First-principles data

Within DFT (PBEsol), cubic Cu4 Nb1 Ru1 [F-43m, #216] is found to have an energy of formation of -0.02 eV per atom.
Within PET-OMat-S (machine-learned potential), monoclinic Co2 Ge4 Zr3 [C2/m, #12] is found to have an energy of formation of -0.64 eV per atom.
trigonal Al3 As2 In1 Sb2 [P3m1, #156] was studied in MACE-MPA-0 (machine-learned potential), where its energy of formation equals -0.23 eV per atom.
A 2D form of rhombohedral Bi2 Ca1 O4 [R-3m, #166] (thickness 1 layer) was studied in DFT-LDA, where its energy of formation equals -1.87 eV per atom.
Within HSE06 hybrid DFT, tetragonal Ag2 Cu1 Ta1 Te4 [P-42m, #111] is found to have an energy of formation of -0.37 eV per atom.
Within r2SCAN meta-GGA, tetragonal Cd1 Ge1 K2 Se4 [I-42m, #121] is found to have an energy of formation of -0.96 eV per atom.
Within PET-OMat-S (machine-learned potential), monoclinic Co2 La1 Lu3 Sn5 [Cm, #8] is found to have an energy of formation of -0.55 eV per atom.
monoclinic Co1 Cu3 [C2/m, #12] was studied in DFT (PBEsol), where its energy of formation equals 0.13 eV per atom.
Within WC, orthorhombic Ag1 Al2 Co1 [Cmme, #67] is found to have an energy of formation of -0.25 eV per atom.
Within r²SCAN+SOC, tetragonal In1 Mg1 Pt1 [I4mm, #107] (remark: doubtful: it includes the strain energy of another functional's geometry) is found to have an energy of formation of -0.56 eV per atom.
Within r²SCAN+rVV10, tetragonal KMnCl3 (potassium manganese trichloride) [P4/mbm, #127] (remark: not the ground state; doubtful: it includes the strain energy of another functional's geometry) is found to have an energy of formation of -1.93 eV per atom. When KMnCl3 (phase not stated) is measured, the formation enthalpy is -223.4 kcal/mol (298 K, solution calorimetry).
Within rVV10, In3Ga3SSe5 [Cm] is found to have an energy of formation of -0.53 eV per atom.
triclinic Bi1 Br4 Te2 [P-1, #2] was studied in r²SCAN+rVV10, where its energy of formation equals -0.70 eV per atom.
hexagonal Ba1 Ge1 Ni2 [P63/mmc, #194] was studied in HSE06 hybrid DFT (remark: doubtful: it includes the strain energy of another functional's geometry), where its energy of formation equals -0.38 eV per atom.
Within DFT (PBEsol), cubic Ba1 O6 Sc1 Sr1 Ti1 [F-43m, #216] is found to have an energy of formation of -3.07 eV per atom.
K4AgCl5 [I4] was studied in r²SCAN+D4 (remark: doubtful: it includes the strain energy of another functional's geometry), where its energy of formation equals -1.91 eV per atom.
Within SevenNet-l3i5 (machine-learned potential), Sc4Ga2O [I4/mmm] is found to have an energy of formation of -1.22 eV per atom.
Sr2Ni4GeSi [P-3m1] was studied in DFT (PBEsol), where its energy of formation equals -0.47 eV per atom.
Within HSE06 hybrid DFT, monoclinic Ga2 Ru8 Ta5 Zr1 [P2/m, #10] (remark: doubtful: it includes the strain energy of another functional's geometry) is found to have an energy of formation of -0.67 eV per atom.
orthorhombic Mo2 Nb2 Si10 Ta1 [Fmmm, #69] was studied in MACE-MPA-0 (machine-learned potential), where its energy of formation equals -0.47 eV per atom.
Hf2TiSi2 [P4/mbm] was studied in SCAN+rVV10, where its energy of formation equals -0.81 eV per atom.
Within DFT (PBEsol), tetragonal As1 Ba1 Cu1 [I41md, #109] is found to have an energy of formation of -0.73 eV per atom.
Within r2SCAN meta-GGA, rhombohedral Bi1 La1 Te1 Y1 [R3m, #160] is found to have an energy of formation of -1.48 eV per atom.
Within HSE06 hybrid DFT, orthorhombic Cs1 P1 S1 Se2 [Immm, #71] is found to have an energy of formation of -0.69 eV per atom.